Calculated properties

At the r²SCAN+rVV10 on rev-vdW-DF2 geometries level, an ordered monolayer of the carboxylic acid C12H22O2 (R-COOH → RCOO* + ½ H2, R = undec-10-enyl) on bare Cu(100) substrate (remark: not checked against measurements; a small difference, which magnifies errors) shows a grafting energy per additional molecule between grafting densities of 3.94 and 4.51 nm⁻² (negative = favourable) of -1.8 eV and a grafting energy per additional molecule between grafting densities of 4.51 and 5.26 nm⁻² (negative = favourable) of -2.5 eV. According to HSE06-D3//r²SCAN+rVV10, SiH2(NHtBu)2 adsorbed on Si(100)-(2×1), with one NH2 and one H on each dimer, and every NH2 on the same side of the row (adsorbed as the whole molecule, 0.42 per square nanometre) (remark: not checked against measurements) has an adsorption energy (negative if bound) of -0.77 eV. At the DFT-HSE06 level, a vacancy of Hf next to interstitial H in monoclinic HfO2 (P21/c) (net spin 0 μB at charge -1 and 1 μB at charge -2, in a metastable form at charge -2) (remark: one charge is never the lowest (negative U)) shows a ΔQ (-1/-2) of 6.52 amu^½ Å and a maximum atomic displacement between charge states -1 and -2 of 0.80 Å. According to ωB97X-D3(BJ), the gas-phase Si(CH3)3(OCH3)···Al(CH3)3 adduct formed prior to ligand exchange to Si(CH3)4 and Al(CH3O)(CH3)2 (spin multiplicity 1) has an entropy with respect to the infinitely separated reactants (298 K, 1 bar) of -193.5 J/(mol K) and a Σq_Hirshfeld (atoms of reactant 1) of 0.30 e. According to PBE0-D3(BJ)//ωB97X-D3(BJ), the homogeneous gas-phase protolytic reaction between ZrCl3F and HF producing ZrCl2F2 and HCl (remark: the same calculation in ωB97M-V missed its lab check on activation energies) has a 298 K activation enthalpy for the singlet channel measured from the separated-reactant asymptote of -6.4 kJ/mol. According to r²SCAN+rVV10, the removal of one surface atom as GaF3(g) on GaAs (110) surface, bare before adsorption, with 11.8 × 10¹⁴ F atoms/cm² adsorbed (1.35 nm² surface cell) (remark: not checked against measurements; a rebuilt layer, which a real surface needn't reach; an upper bound) has a minimum removal energy over the sites sampled, any ligands coming from the surface of 2.89 eV. At the B3LYP-D4/C-PCM with 12 explicit outer waters level, the aqueous [Pb(HO2)3]⁻ ion (trigonal pyramidal, singlet, ligand bound by 3 O, protonated at O ×3; ligand, in any protonation state: peroxide) shows a mean Pb–O_ligand bond distance of 2.368 Å, a number of solute–H···OH₂ hydrogen bonds to the outer waters of 2 and a no. of H-bonds accepted from outer H₂O of 9. At the HISS level, N on Si's site near the interface of SiO2 on Si(001) (model 3) (Si side of interface 1, d = 7.3 Å) (remark: one site in one model; the same calculation in HSE06 missed its lab check) shows a thermodynamic transition level ε(+1/0) relative to the Si valence band maximum of 0.41 eV and a thermodynamic transition level ε(0/-1) relative to the Si valence band maximum of 1.19 eV. According to RPBE//rev-vdW-DF2, CCCHCHCO/Rh(100) (remark: the same calculation in rev-vdW-DF2 missed its lab check) has a formation energy referenced to gas-phase CH4, H2O and H2 of 7.12 eV. At the DD-r²SCAN level, Na incorporated on the Ga sublattice in β-Ga2O3 (Ga site surrounded by 6 O atoms averaging 2.00 Å away, m_tot(q = -1) = 1 μB, m_tot(q = -2) = 0 μB) (remark: such values missed their lab check) shows an emission bandwidth at 0 K for electron capture by a center of charge -1 of 0.58 eV. According to r²SCAN+rVV10, the band of the bend of OH bonded to Si (mixed with the Si-O stretch of OH bonded to Si; motion of the slab's own bonds; the 3rd highest in wavenumber of 3 such; 2 modes per cell) at the reacting site before the step Hf-O-H* + TiCl4 → Hf-O-TiCl3* + HCl (earlier: HfCl4 binds at O-H and loses Cl as HCl, then H2O replaces the grafted group's Cl with OH, releasing HCl (three times)) on α-cristobalite SiO2(101) surface with 4.9 single silanol groups per nm² (cell area 1.6 nm²) (remark: such values missed their lab check in r2SCAN+rVV10) has an intensity-weighted average harmonic wavenumber of 891 1/cm. At the TASK level, a Ga vacancy near the Si3N4 interface on both polar faces of Al0.25Ga0.75N (d = 3.2 Å from interface 1 on the Al0.25Ga0.75N side, metal-polar Al0.25Ga0.75N (0001) contacting Si3N4, 4×N coordination) (remark: one site in one model; shallow levels aren't counted; the defect moves or rebonds away from this site; a broken-symmetry spin state) shows a stable charge state at the VBM of Al0.25Ga0.75N of 3 e and a thermodynamically stable charge state at EF = E_CBM in Al0.25Ga0.75N of -3 e.